- Hg2Sb2Te5 (P-3m1): PBE+D3(BJ) ΔH_f -0.10 eV/atom
- 1T-TiSe2: optB88-vdW ΔH_f -1.22 eV/atom
- In7AlSb7As (Pm): PET-OMat-S (machine-learned potential) ΔH_f -0.12 eV/atom
- Sc3NiO6 (Cmc21): PBE+U ΔH_f -3.10 eV/atom
- V6PN2 (P312): PW91 ΔH_f -0.69 eV/atom
- NdMo3Fe9 (Imm2): PBE ΔH_f 0.03 eV/atom
- BaLu2Zr (P-6m2): TPSS (remark: doubtful: it includes the strain energy of another functional's geometry) ΔH_f 0.24 eV/atom
- Li2PbSnS5 (P3m1): rSCAN (remark: doubtful: it includes the strain energy of another functional's geometry) ΔH_f -0.65 eV/atom
- MgGeAs2 (Pna21): PBE (remark: doubtful: it includes the strain energy of another functional's geometry) ΔH_f -0.26 eV/atom
- Cs4HgCdTe2 (R-3m): PET-OMAD-S (machine-learned potential) ΔH_f -0.66 eV/atom
- InGaSe3 (R32): AM05 (remark: doubtful: it includes the strain energy of another functional's geometry) ΔH_f -0.43 eV/atom
- AlSb (Immm): PBEsol ΔH_f 0.03 eV/atom [measured: AlSb (zincblende, F-43m): formation enthalpy -50.2 kJ/mol (300 K)]
- Sr2GaTaO6 (I4/m): LDA ΔH_f -3.15 eV/atom
- GaTe (F-43m): PET-MAD-S 1.6 (machine-learned potential) (remark: doubtful: it includes the strain energy of another functional's geometry) ΔH_f -0.08 eV/atom [measured: GaTe (C2/m): formation enthalpy -78 kJ/mol (298 K, calorimetry)]
- cubic PbHfO3 (Pm-3m): LAK ΔH_f -2.92 eV/atom
- In3GaAsSb3 (Pmm2): LDA (remark: doubtful: it includes the strain energy of another functional's geometry) ΔH_f -0.10 eV/atom
- TiAlP2 (P-4m2): PBE ΔH_f -0.46 eV/atom
- ZnTe (Cmcm): LDA ΔH_f -0.14 eV/atom [measured: ZnTe (F-43m): formation enthalpy -117.57 kJ/mol]
- Al4Sb3P (P-43m): r2SCAN+D3(BJ) ΔH_f -0.29 eV/atom
- Ti2Pt2GeSi (Pmn21): PBEsol ΔH_f -0.96 eV/atom
- Mg3Cu5 (C222): PET-MAD-S 1.6 (machine-learned potential) ΔH_f -0.01 eV/atom
- Laves phase CsBi2 (Fd-3m): revPBE+D3(BJ) (remark: doubtful: it includes the strain energy of another functional's geometry) ΔH_f -0.25 eV/atom
- 19H-SiC (P3m1): r²SCAN (remark: doubtful: it includes the strain energy of another functional's geometry) ΔH_f -0.36 eV/atom [measured: SiC (phase not stated): formation enthalpy -65.3 kJ/mol (298 K)]
- FeB-type ThSi: r²SCAN ΔH_f -0.73 eV/atom [measured: formation enthalpy -30.6 kcal/mol (298 K)]
- RhCo (Imma): RPBE (remark: doubtful: it includes the strain energy of another functional's geometry) ΔH_f 0.07 eV/atom
- TaNbS5 (P21/m): r2SCAN+rVV10 (remark: doubtful: it includes the strain energy of another functional's geometry) ΔH_f -0.88 eV/atom
- NiIn2S4 thiospinel: PET-OMat-S (machine-learned potential) ΔH_f -0.41 eV/atom
- Co2IrAg (Pmm2): optB88-vdW (remark: doubtful: it includes the strain energy of another functional's geometry) ΔH_f 0.38 eV/atom
- PdAuAg6 (P4/mmm): rVV10 (remark: doubtful: it includes the strain energy of another functional's geometry) ΔH_f -0.04 eV/atom
- TbFe6Ge6 (Cmcm): PBE ΔH_f -0.28 eV/atom
- SnZnO2 (Pm): MACE-MPA-0 (machine-learned potential) (remark: doubtful: it includes the strain energy of another functional's geometry) ΔH_f -1.30 eV/atom
- H4AlNF4 (I4/mcm): PET-MAD-S 1.6+D3(BJ) (machine-learned potential) ΔH_f -2.13 eV/atom